{"formula": "NiSi", "sg": "Pnma", "case": "Mg on Ni's site", "xc": "r2SCAN", "remark": "not checked against measurements", "solution energy (against bulk Mg and bulk Ni) [eV]": 2.84}
{"formula": "interstitial La in amorphous LaAlO3", "case": "in charge state +2, E_F = (E_VBM + E_CBM)/2, averaged over the most favourable site per cell", "xc": "r2SCAN+rVV10 on r2SCAN geometries", "remark": "not checked against measurements; a learned potential made the glass; charge or spin leaves the guest in some cells", "solution energy (against bulk La) [eV]": -3.23, "solution energy (against a free La atom) [eV]": -7.44}
{"formula": "an extra Al atom in borophosphosilicate glass with three B and two P to 14 Si", "case": "charge +3, Fermi level at mid-gap, mean over cells' lowest sites", "xc": "HSE06 on r2SCAN geometries", "remark": "not checked against measurements; the glass is a bond-switching model", "solution energy (against a free Al atom) [eV]": -1.56}
{"formula": "an extra Ga atom in organosilicate glass (SiCOH) with CH2 as a quarter of its bridges", "case": "charge +3, Fermi level at mid-gap, mean over cells' lowest sites", "xc": "r2SCAN", "remark": "not checked against measurements; the glass is a bond-switching model", "solution energy (against bulk Ga) [eV]": 7.88, "solution energy (against a free Ga atom) [eV]": 5.05}
{"formula": "titanium disilicide", "sg": "Fddd", "case": "F interstitial, lowest-energy site, F referenced to HF with H2 as by-product", "xc": "PBEsol on rescaled r2SCAN geometries", "remark": "not checked against measurements", "solution energy (without zero-point energy) [eV]": 2.90, "solution energy (with zero-point energy from r2SCAN) [eV]": 2.84}
{"formula": "BPSG with an atomic ratio B:P:Si = 3:2:14 (modeled as Si28B6P4O75)", "case": "one Cl2 molecule, lowest-energy interstitial site of one cell, centre 2.94 Å from the nearest pristine host atom, shortest contact with the host Cl···O 2.81 Å", "xc": "PBE0-D3(BJ) on r2SCAN+rVV10 geometries", "remark": "not checked against measurements; the glass is a bond-switching model", "solution energy (from the free gas, negative if bound) [eV]": -0.41}
{"formula": "amorphous SiOCN (hydrogen content 11 at.%, cell composition Si40O40N18C10H14)", "case": "one Cl2 molecule, lowest-energy interstitial site of one cell, centre 3.14 Å from the nearest pristine host atom, shortest contact with the host Cl···N 2.52 Å", "xc": "r2SCAN+rVV10", "remark": "not checked against measurements; the glass is a bond-switching model; for the intact gas, which may also react with the glass", "solution energy (from the free gas, negative if bound) [eV]": -0.66, "zero-point correction to the solution energy [eV]": 0.02}
{"formula": "interstitial Mn in amorphous SiO2", "case": "in charge state +2, E_F = (E_VBM + E_CBM)/2, averaged over the most favourable site per cell", "xc": "PBEsol on r2SCAN geometries", "remark": "not checked against measurements; a learned potential made the glass", "solution energy (against bulk Mn) [eV]": 3.21, "solution energy (against a free Mn atom) [eV]": -1.34}
{"formula": "titanium trialuminide", "sg": "I4/mmm", "case": "substitutional Mg on the Al site, lowest-energy inequivalent site", "xc": "RPBE on r2SCAN geometries", "remark": "not checked against measurements", "solution energy (against bulk Mg and bulk Al) [eV]": 0.96}
{"formula": "tungsten carbide", "sg": "P-6m2", "case": "Ni interstitial", "xc": "r2SCAN", "remark": "not checked against measurements", "solution energy (against bulk Ni) [eV]": 5.45}
{"formula": "Zn-atom interstitial in amorphous SiCN:H film material with hydrogen concentration of 21 at.%", "case": "in charge state +1, E_F = (E_VBM + E_CBM)/2, averaged over the most favourable site per cell", "xc": "r2SCAN+rVV10 on r2SCAN geometries", "remark": "not checked against measurements; the glass is a bond-switching model; the guest binds to a flaw of the glass in some cells; charge or spin leaves the guest in some cells", "solution energy (against bulk Zn) [eV]": 0.83, "solution energy (against a free Zn atom) [eV]": -0.86}
{"formula": "sp²-bonded amorphous phase of BN", "case": "one HCl molecule, lowest-energy interstitial site of one cell, centre 2.63 Å from the nearest pristine host atom, shortest contact with the host H···N 1.47 Å", "xc": "PBE0-D3(BJ) on r2SCAN+rVV10 geometries", "remark": "not checked against measurements; the glass is a bond-switching model; for the intact gas, which may also react with the glass", "solution energy (from the free gas, negative if bound) [eV]": -0.04}
{"formula": "Cu", "sg": "Fm-3m", "case": "I trapped at a vacancy, I next to 12 Cu, including the vacancy's formation, I taken from I2 gas", "xc": "r2SCAN", "remark": "not checked against measurements", "solution energy (without zero-point energy) [eV]": 2.95, "solution energy (with zero-point energy) [eV]": 2.97}
{"formula": "MoSi2", "sg": "I4/mmm", "case": "Ni on Mo's site, rich limits set by the pure elements or spontaneous vacancies, ignoring other compounds", "xc": "optB86b-vdW on r2SCAN geometries", "remark": "not checked against measurements; may not be converged with the cell's size", "solution energy (Mo-rich, Ni from bulk Ni) [eV]": 2.07, "solution energy (Si-rich, Ni from bulk Ni) [eV]": 0.69}
{"formula": "one extra Mo atom in 7% F fluorosilicate glass (SiOF)", "case": "in charge state +3, E_F = (E_VBM + E_CBM)/2, averaged over the most favourable site per cell", "xc": "DD-PBE0 on r2SCAN geometries", "remark": "not checked against measurements; the glass is a bond-switching model", "solution energy (against a free Mo atom) [eV]": 1.50}
{"formula": "single added Ru atom in borophosphosilicate glass of composition B:P:Si = 3:2:14", "case": "in charge state +1, E_F = (E_VBM + E_CBM)/2, averaged over the most favourable site per cell", "xc": "HSE06 on r2SCAN geometries", "remark": "not checked against measurements; the glass is a bond-switching model", "solution energy (against a free Ru atom) [eV]": -2.23}
{"formula": "Al3Sc", "sg": "Pm-3m", "case": "Ga on Al's site", "xc": "optB86b-vdW on r2SCAN geometries", "remark": "not checked against measurements", "solution energy (against bulk Ga and bulk Al) [eV]": -0.06}
{"formula": "Ti2N", "sg": "P42/mnm", "case": "F trapped at a vacancy of N, F next to 6 Ti, including the vacancy's formation, F taken from HF with release of H2, removed N referred to the pure element", "xc": "RPBE on rescaled r2SCAN geometries", "remark": "not checked against measurements", "solution energy (without zero-point energy) [eV]": 3.67, "solution energy (with zero-point energy from r2SCAN) [eV]": 3.62}
{"formula": "CH2-bridged OSG (SiCOH) with CH2 at 25% of the bridging sites (modeled as Si32C16O48H32)", "case": "one Ne atom, lowest-energy interstitial site of one cell, centre 2.75 Å from the nearest pristine host atom, shortest contact with the host Ne···H 2.76 Å", "xc": "r2SCAN+rVV10", "remark": "not checked against measurements; the glass is a bond-switching model", "solution energy (from the free gas, negative if bound) [eV]": -0.14, "zero-point correction to the solution energy [eV]": 0.01}
{"formula": "hydrogenated amorphous silicon carbonitride (SiCN:H) with 39% H (modelled as Si36N22C28H54)", "case": "one NO molecule, at one cell's lowest site, centred 2.64 Å from the nearest atom of the undisturbed glass, closest contact N to H 2.39 Å", "xc": "PBE0-D3(BJ) on r2SCAN+rVV10 geometries", "remark": "not checked against measurements; the glass is a bond-switching model; the search can miss sites where the gas takes an electron or reacts", "solution energy (from the free gas, negative if bound) [eV]": -0.25}
{"formula": "amorphous Si2N2O network", "case": "one H2O molecule, lowest-energy interstitial site of one cell, centre 2.23 Å from the nearest pristine host atom, shortest contact with the host H···N 1.69 Å", "xc": "rev-vdW-DF2 on r2SCAN+rVV10 geometries", "remark": "not checked against measurements; a learned potential made the glass; for the intact gas, which may also react with the glass", "solution energy (from the free gas, negative if bound) [eV]": -0.63}
{"formula": "iridium", "sg": "Fm-3m", "case": "Br interstitial, ground-state configuration, Br adjacent to 4 Ir, Br2 gas as the Br reservoir", "xc": "r2SCAN+rVV10 on rescaled r2SCAN geometries", "remark": "not checked against measurements; the small cell strains the interstitial, raising its energy", "solution energy (without zero-point energy) [eV]": 11.02, "solution energy (with zero-point energy from r2SCAN) [eV]": 11.08}
{"formula": "pentatitanium trisilicide", "sg": "P6_3/mcm", "case": "substitutional W on the Si site, chemical-potential range limited by precipitation of the pure elements or by vacancies forming spontaneously, without other compounds as competing phases", "xc": "RPBE on r2SCAN geometries", "remark": "not checked against measurements", "solution energy (Ti-rich, W from bulk W) [eV]": 1.23, "solution energy (Si-rich, W from bulk W) [eV]": 3.23}
{"formula": "an extra Al atom in hydrogenated amorphous silicon carbonitride (SiCN:H) with 21% H", "case": "charge +3, Fermi level at mid-gap, mean over cells' lowest sites", "xc": "r2SCAN+rVV10 on r2SCAN geometries", "remark": "not checked against measurements; the glass is a bond-switching model; the guest binds to a flaw of the glass in some cells", "solution energy (against bulk Al) [eV]": 1.24, "solution energy (against a free Al atom) [eV]": -2.50}
{"formula": "tantalum", "sg": "Im-3m", "case": "C interstitial, lowest-energy site, C coordinated by 6 Ta, relative to C in diamond", "xc": "PBEsol on rescaled r2SCAN geometries", "remark": "the same calculation in r2SCAN missed its lab check on heats of solution", "solution energy (without zero-point energy) [eV]": -0.90}
{"formula": "one extra Co atom in organosilicate glass (SiCOH) with a 1:1 methyl:Si ratio", "case": "in charge state -1, E_F = (E_VBM + E_CBM)/2, averaged over the most favourable site per cell", "xc": "PBEsol on r2SCAN geometries", "remark": "not checked against measurements; the glass is a bond-switching model", "solution energy (against bulk Co) [eV]": 5.82, "solution energy (against a free Co atom) [eV]": 0.00}
{"formula": "rhodium silicide", "sg": "Pnma", "case": "one N atom captured by the Rh monovacancy, N coordination: 3 Si + 1 Rh, incl. E_f of the Rh vacancy, μ_N from N2(g), μ_Rh from elemental Rh", "xc": "PBEsol on rescaled r2SCAN geometries", "remark": "not checked against measurements", "solution energy (without zero-point energy) [eV]": 2.76, "solution energy (with zero-point energy from r2SCAN) [eV]": 2.79}
{"formula": "interstitial Sn in amorphous Al2O3", "case": "in charge state +3, E_F = (E_VBM + E_CBM)/2, averaged over the most favourable site per cell", "xc": "HSE06 on r2SCAN geometries", "remark": "not checked against measurements; a learned potential made the glass", "solution energy (against a free Sn atom) [eV]": -0.70}
{"formula": "hydrogenated amorphous Si network (H12Si108) in which 10% of the atoms are H", "case": "one HF molecule, lowest-energy interstitial site of one cell, centre 2.89 Å from the nearest pristine host atom, shortest contact with the host H···Si 2.28 Å", "xc": "r2SCAN+rVV10", "remark": "not checked against measurements; a learned potential made the glass; for the intact gas, which may also react with the glass", "solution energy (from the free gas, negative if bound) [eV]": -0.24, "zero-point correction to the solution energy [eV]": 0.03}
{"formula": "Ni3Al", "sg": "Pm-3m", "case": "Cl trapped at a vacancy of Al, Cl next to 12 Ni, including the vacancy's formation, Cl taken from HCl with release of H2, removed Al referred to the pure element", "xc": "PBEsol on rescaled r2SCAN geometries", "remark": "not checked against measurements; run without spin, though r2SCAN would give the crystal moments", "solution energy (without zero-point energy) [eV]": 4.79, "solution energy (with zero-point energy from r2SCAN) [eV]": 4.77}
{"formula": "NiAl", "sg": "Pm-3m", "case": "Co on Al's site, rich limits set by the pure elements or spontaneous vacancies, ignoring other compounds", "xc": "optB86b-vdW on r2SCAN geometries", "remark": "not checked against measurements", "solution energy (Ni-rich, Co from bulk Co) [eV]": 0.42, "solution energy (Al-rich, Co from bulk Co) [eV]": 1.49}
{"formula": "interstitial Zn in OH-containing a-SiO2 at one OH group per six Si", "case": "in charge state +1, E_F = (E_VBM + E_CBM)/2, averaged over the most favourable site per cell", "xc": "PBEsol on r2SCAN geometries", "remark": "not checked against measurements; the glass is a bond-switching model", "solution energy (against bulk Zn) [eV]": 1.87, "solution energy (against a free Zn atom) [eV]": 0.29}